First-principles data

compound & space group & system & theory & remark & result \\
\hline
Ti5Si3B & P63/mcm & (0001) surface & r2SCAN & on the Ti side of (0001), next to Ti & r2SCAN CH$_4$(g) dissociative chemisorption barrier 0.16 eV; r2SCAN E$_{act}$ for CH$_4$_ads dissociation 0.51 eV; E$_{TS}$ for CH$_4$ dissociation in r2SCAN 0.16 eV; CH$_4$ dissociated-state energy with the fragments next to each other (r2SCAN meta-GGA) -0.77 eV \\
Sr2Ge & Fm-3m & (111) surface & r2SCAN & on (111), C next to Sr, H to Ge and Sr & r2SCAN CH$_4$(g) dissociative chemisorption barrier 1.2 eV; r2SCAN E$_{act}$ for CH$_4$_ads dissociation 1.32 eV; E$_{TS}$ for CH$_4$ dissociation in r2SCAN 1.20 eV \\
(111)-oriented La$_7$Nb surface & Fm$\bar{3}$m, No. 225 & - & r2SCAN & on the La3Nb side of (111), next to La & r2SCAN CH$_4$(g) dissociative chemisorption barrier 0.63 eV; r2SCAN E$_{act}$ for CH$_4$_ads dissociation 0.74 eV; E$_{TS}$ for CH$_4$ dissociation in r2SCAN 0.63 eV \\
(10$\bar{1}$0)-oriented Hf$_3$ZrTi$_5$ surface & P$\bar{6}$2m, No. 189 & - & r2SCAN & on the HfTi2 side of (10−10), next to Ti & r2SCAN CH$_4$(g) dissociative chemisorption barrier 0.27 eV; E$_{TS}$ for CH$_4$ dissociation in r2SCAN 0.27 eV; CH$_4$ dissociated-state energy with the fragments next to each other (r2SCAN meta-GGA) -1.04 eV \\
(100)-oriented Mg$_2$Ir$_2$Zn surface & Immm, No. 71 & - & r2SCAN & on (100), C next to Mg, H to Ir and Mg & r2SCAN CH$_4$(g) dissociative chemisorption barrier 1.15 eV; r2SCAN E$_{act}$ for CH$_4$_ads dissociation 1.27 eV; E$_{TS}$ for CH$_4$ dissociation in r2SCAN 1.15 eV \\
TiSi39C40 & Pm & (010) surface & r2SCAN & on the SiC side of (010), C nearest to Si, H to C & r2SCAN CH$_4$(g) dissociative chemisorption barrier 0.37 eV; r2SCAN E$_{act}$ for CH$_4$_ads dissociation 0.47 eV; E$_{TS}$ for CH$_4$ dissociation in r2SCAN 0.37 eV \\
SrO & P-3m1 & (01-14) surface & r2SCAN & on (01−14), C next to Sr, H to O and Sr & r2SCAN CH$_4$(g) dissociative chemisorption barrier 0.35 eV; r2SCAN E$_{act}$ for CH$_4$_ads dissociation 0.53 eV; E$_{TS}$ for CH$_4$ dissociation in r2SCAN 0.35 eV \\
(001)-oriented Na$_{18}$LiSr$_2$Mg$_{19}$RhBi$_{19}$ surface & P1, No. 1 & - & r2SCAN & on the Na side of (001), next to Rh & r2SCAN CH$_4$(g) dissociative chemisorption barrier 0.56 eV; r2SCAN E$_{act}$ for CH$_4$_ads dissociation 0.66 eV; E$_{TS}$ for CH$_4$ dissociation in r2SCAN 0.56 eV; CH$_4$ dissociated-state energy with the fragments next to each other (r2SCAN meta-GGA) -0.35 eV \\
strontium nitride fluoride (Sr$_2$NF) & Pnma, No. 62 & (101) face & r2SCAN & on (101), C next to Sr, H to N and Sr & r2SCAN CH$_4$(g) dissociative chemisorption barrier 0.29 eV; r2SCAN E$_{act}$ for CH$_4$_ads dissociation 0.43 eV; E$_{TS}$ for CH$_4$ dissociation in r2SCAN 0.29 eV \\
Li4Ir7As6 & Im-3m & (211) surface & r2SCAN & on (211), next to Ir & r2SCAN CH$_4$(g) dissociative chemisorption barrier 0.41 eV; r2SCAN E$_{act}$ for CH$_4$_ads dissociation 0.59 eV; E$_{TS}$ for CH$_4$ dissociation in r2SCAN 0.41 eV \\
(11$\bar{2}$0)-oriented Sr$_{11}$Ta$_3$O$_{18}$ surface & P$\bar{3}$, No. 147 & - & r2SCAN & on (11−20), C next to Sr, H to O and Sr & r2SCAN CH$_4$(g) dissociative chemisorption barrier 0.71 eV; r2SCAN E$_{act}$ for CH$_4$_ads dissociation 0.93 eV; E$_{TS}$ for CH$_4$ dissociation in r2SCAN 0.71 eV \\
(11$\bar{2}$0)-oriented ScRhZrRuTe$_2$ surface & R3m, No. 160 & - & r2SCAN & on (11−20), C next to Ru and Zr, H to Ru & r2SCAN CH$_4$(g) dissociative chemisorption barrier 0.28 eV; r2SCAN E$_{act}$ for CH$_4$_ads dissociation 0.53 eV; E$_{TS}$ for CH$_4$ dissociation in r2SCAN 0.28 eV \\
(0001)-oriented Sc$_{15}$Hf$_7$Al$_{13}$C$_{28}$ surface & R3, No. 146 & - & r2SCAN & on the HfAl6 side of (0001), C next to Hf, H to C and Hf & r2SCAN CH$_4$(g) dissociative chemisorption barrier 0.71 eV; r2SCAN E$_{act}$ for CH$_4$_ads dissociation 1.05 eV; E$_{TS}$ for CH$_4$ dissociation in r2SCAN 0.71 eV \\
(112)-oriented Sr$_5$Ge$_3$ surface & I4/mcm, No. 140 & - & r2SCAN & on (112), C next to Sr, H to Ge and Sr & r2SCAN CH$_4$(g) dissociative chemisorption barrier 0.72 eV; r2SCAN E$_{act}$ for CH$_4$_ads dissociation 0.88 eV; E$_{TS}$ for CH$_4$ dissociation in r2SCAN 0.72 eV; CH$_4$ dissociated-state energy with the fragments next to each other (r2SCAN meta-GGA) -0.11 eV \\
(100)-oriented orthorhombic magnesium silicon nitride surface & - & - & r2SCAN & on (100), C next to Mg, H to Mg and N & r2SCAN CH$_4$(g) dissociative chemisorption barrier 0.29 eV; r2SCAN E$_{act}$ for CH$_4$_ads dissociation 0.51 eV; E$_{TS}$ for CH$_4$ dissociation in r2SCAN 0.29 eV \\
(0001)-oriented Ni$_8$In$_4$TaTe$_8$ surface & P6$_3$/mmc, No. 194 & - & r2SCAN & on (0001), next to Ta & r2SCAN CH$_4$(g) dissociative chemisorption barrier 0.34 eV; r2SCAN E$_{act}$ for CH$_4$_ads dissociation 0.84 eV; E$_{TS}$ for CH$_4$ dissociation in r2SCAN 0.34 eV; CH$_4$ dissociated-state energy with the fragments next to each other (r2SCAN meta-GGA) -0.76 eV \\